Computed values

Calculations on Ba on Hf's site next to interstitial H in monoclinic HfO2 [P21/c] (charge -1, atom: O with 1 H at 0.98 Å, 2 Hf at 2.16 to 2.20 Å, 1 O at 2.56 Å and 1 Ba at 2.61 Å, 1.0 Å from the defect) with r2SCAN ΔSCF (remark: such values missed their lab check) yield a ΔEB(O 1s) relative to the same site in the perfect lattice of 1.56 eV, an O 1s core-level shift with respect to the site-averaged pristine bulk value of 1.32 eV, an initial-state term of ΔEB(O 1s) (defective minus perfect crystal, same site) of 0.87 eV and a screening contribution to the O 1s binding-energy shift with respect to the corresponding site in the pristine crystal of 0.69 eV.
Calculations on fluorine solute at the Σ11[11̄0](113) symmetrical tilt grain boundary in face-centered cubic gold (0.71 nm² per solute atom) with DFT-PBEsol (remark: only its sign in r2SCAN was checked against measurements) yield an effect of solute on work of separation, per solute atom, Rice-Wang (positive = cohesion-enhancing, negative = embrittling), ground-state solute site on either fracture surface of -1.34 eV.
Calculations on an N atom (in C4H12N2Ti; bonded to 2 C and Ti, and to Ir of the surface) of the adsorbed product of the step Ti(NMe2)3* → Ti(NMe2)2* + NMe2* (earlier: Ti(NMe2)4 dissociates at its bond to NMe2) on uncovered (111) face of iridium (0.98 nm⁻² coverage) with PBEsol ΔSCF on r2SCAN+rVV10 geometries (remark: not checked against measurements; the product may have lower forms) yield a N 1s binding energy shift with respect to N bound to 2 C and one Ti in gas-phase TDMAT (work function of the adsorbate-free surface added) of 1.33 eV.
With harmonic transition-state theory on optB88-vdW//rev-vdW-DF2, we obtain for the reaction Ru(hfac)2(CO)2* → Ru(hfac)2(CO)* + CO* on Ru(0001) precovered with 12.6 Si per nm² (1.59 nm² cell, hfac: hexafluoroacetylacetonate) (remark: the same calculation in rev-vdW-DF2 missed its lab check on clean surfaces' barriers; an adsorbed state may be short-lived; the layer has a lower arrangement that the search missed; the surface itself rearranges; the search may have missed a lower arrangement of the layer; may be too fast, as any rise to the separated fragments isn't counted) a log10 of the rate constant of the forward reaction in s⁻¹ at 200 °C of 1.8, a log10 of the rate constant of the forward reaction in s⁻¹ at 300 °C of 3.7 and a log10 of the rate constant of the forward reaction in s⁻¹ at 400 °C of 5.0.
Calculations on an In atom (bonded to 5 O; 3.32 Å from the defect) at interstitial H (charge +1; as a hydroxyl; nearest metals In at 2.6 Å, Ga at 2.7 Å, In at 2.7 Å, In at 2.9 Å and In at 3.0 Å) in amorphous In-Ga-Zn oxide (In:Ga:Zn = 3:1:1) with DFT (r2SCAN) (remark: not checked against measurements; a learned potential made the glass; without the cell's charged background, about 0.2 eV higher per unit of positive charge; with the core hole its sign may differ) yield an initial-state chemical shift of the In 1s binding energy from its mean in the defect-free film of 0.46 eV and a defect-induced initial-state shift in the In 1s binding energy of the same atom of 0.29 eV.
Calculations on an O atom (bonded to 1 Ga and 2 Zn; to 2 Ga and 2 Zn without the defect; 3.39 Å from the defect) at interstitial H (charge +1; as a hydroxyl; nearest metals Ga at 2.3 Å, Zn at 2.4 Å, Zn at 2.5 Å, Ga at 2.7 Å and Ga at 2.8 Å) in amorphous Ga-Zn-O with Ga:Zn = 1:1 with HSE06 on r2SCAN geometries (remark: such values missed their lab check; a learned potential made the glass) yield a ¹⁷O QCC (C_Q) of 4.61 MHz.
Calculations on Au on Si's site with added H near the interface of SiO2 on Si(001) (3.6 Å into the Si from interface 1) with hybrid DFT (HSE06) (remark: one site in one model) yield a net spin moment, q = 0 of 0.00 Bohr magnetons.
With HSE06 on r2SCAN geometries, we obtain for an O atom (bonded to 3 In and 1 Zn; 3.74 Å from the defect) at interstitial H (charge -1; as H on metal; nearest metals In at 1.8 Å, Zn at 1.9 Å, In at 2.8 Å, Zn at 2.9 Å and In at 2.9 Å) in amorphous In-Zn-O with In:Zn = 5:1 (remark: such values missed their lab check; a learned potential made the glass; usually not the lowest form at this charge) a ¹⁷O QCC (C_Q) of -1.95 MHz.
With B3LYP-D4/C-PCM, we obtain for the second transition state in the aqueous cleavage of the Ti-O bond of TiF3-OSi(OH)3 (a cluster model of a silicate of Ti) by HF with H3O⁺ (3 further explicit waters, etchant at 1 mol/L, its parts already together, a path on which the metal first binds the new group; at this point: H transfer) a Ti(central)–O(leaving) bond length of 2.065 Å and an imaginary frequency (absolute value) of 500 cm⁻¹.
Calculations on hydrogen interstitial (H_i) in a-In-Ga-Mg-O with In:Ga:Mg = 1:1:1 (averaged over 5 sites with the hydroxyl O coordinated by 2 In and 1 Mg, EF at the CBM, referenced to ½H₂) with hybrid DFT (HSE06) (remark: a learned potential made the glass; not checked against measurements) yield an E_f (q = +1) of -0.23 eV.
With DFT (r2SCAN), we obtain for interstitial H (charge -1; with two electrons trapped on metals) in amorphous Ga-Zn-O with Ga:Zn = 2:1 (remark: not checked against measurements; a learned potential made the glass; with the core hole its sign may differ; some sites may ionize in a larger cell; some sites aren't minima in HSE06; most sites include a lasting rearrangement of the glass) a spread (1σ) of the initial-state O 1s BE shift among 34 sites, each the average over O within 4 Å of the defect not in hydroxyls, relative to the same atoms in the defect-free structure of 0.12 eV.
With HSE06 on r2SCAN+rVV10 geometries, we obtain for magnesium and tin co-doped zinc blende AlN, 16.7 at.% Mg and 16.7 at.% Sn on the cation sublattice (0 GPa, Al₃₂Mg₈Sn₈N₄₈ quasirandom supercell, single configuration) (remark: this method missed its lab check) a calculated band gap (counting any defect levels) of 3.04 eV.
With r2SCAN+rVV10, we obtain for the band of the symmetric C-H stretch of CH3 bonded to Hf (one mode per cell) at the reacting site after the step O-H* + HfCp2Me2 → O-Hf(C5H5)2Me* + CH4 on SiO₂(101) (α-cristobalite, 4.9 single silanols/nm²) (computational cell 1.6 nm² in area) (remark: not checked against measurements; the product may have lower forms) an IR intensity per cell with the field normal to the surface of 3.7 km/mol.
With hybrid DFT (HSE06), we obtain for a gallium-on-hafnium substitution neighboring a titanium-on-hafnium substitution in hafnium zirconate [Pc] (ordered alloy, ground-state structure in each charge state) (remark: the pair may not be bound; the supercell may bias an open shell's anisotropy; not checked against measurements) a dE_f/dε_∥ ((001) biaxial strain, tension positive, charge state -3, EF = E_VBM) of -74 meV/% and a ∂E_form/∂ε for [100] uniaxial loading with free lateral relaxation, tensile strain positive, charge -3, Fermi energy at the VBM of 18 meV/%.
With dielectric-dependent r2SCAN hybrid on r2SCAN geometries, we obtain for Hf substituting for Si at an undissociated 60° dislocation in elemental silicon [Fd3̄m] (Burgers vector 1/2⟨110⟩, line along ⟨110⟩, glide plane (111), core structure: glide set, with a 5/7 ring and its core atoms paired along the line, one defect per 15.4 Å of line) (remark: the same calculation in r2SCAN missed its lab check) a defect–dislocation interaction energy at defect charge q = 0, with attraction counted as positive of 1.49 eV.
With optB88-vdW//rev-vdW-DF2, we obtain for an adlayer of tmeda on Al-terminated NiAl(100) (1.49 nm² cell, tmeda: tetramethylethylenediamine) (remark: not checked against measurements) a ΔE_ads per adsorbate (mean, 0.7 nm^-2, negative = exothermic) of -1.89 eV, a ΔE_ads per adsorbate (mean, 1.3 nm^-2, negative = exothermic) of -1.76 eV and a ΔE_ads per adsorbate (mean, 2.7 nm^-2, negative = exothermic) of -1.36 eV.